Simulation summary

1. CdCo(AsO4)(OH) in Pnma: r2SCAN+U Pugh's ratio B/G 2.41, longitudinal wave speed cL 5.31 km s⁻¹, transverse acoustic velocity 2.74 km s⁻¹, Debye-averaged speed of sound 3.07 km s⁻¹, θD 409 K, minimum phonon thermal conductivity 1.2 W/(m·K)
2. GaSe2 in P-1: r2SCAN+rVV10 Pugh's ratio B/G 1.69, longitudinal wave speed cL 2.92 km s⁻¹, transverse acoustic velocity 1.68 km s⁻¹, Debye-averaged speed of sound 1.87 km s⁻¹, θD 188 K, minimum phonon thermal conductivity 0.40 W/(m·K)
3. Ga4Ti2Ho in I4/mmm: DFT (r2SCAN) (remark: metallic, and in good metals electrons carry most of the heat) Pugh's ratio B/G 1.65, longitudinal wave speed cL 5.07 km s⁻¹, transverse acoustic velocity 2.94 km s⁻¹, Debye-averaged speed of sound 3.26 km s⁻¹, θD 374 K, minimum phonon thermal conductivity 0.90 W/(m·K)
4. AgCoSrP in P4/nmm: DFT (r2SCAN) (remark: metallic, and in good metals electrons carry most of the heat) Pugh's ratio B/G 2.35, longitudinal wave speed cL 4.14 km s⁻¹, transverse acoustic velocity 2.16 km s⁻¹, Debye-averaged speed of sound 2.41 km s⁻¹, θD 264 K, minimum phonon thermal conductivity 0.64 W/(m·K)